At the PET-OMat-S (machine-learned potential) level, Mo3Rh2Co (P-6m2) (at 2 GPa) (remark: without LO-TO splitting) shows a top optical phonon of 246 cm-1.
According to r2SCAN+D3(BJ), H$_{2}$Mg$_{2}$O$_{3}$ (No. 164) (remark: without LO-TO splitting) has a top optical phonon of 3888 cm-1.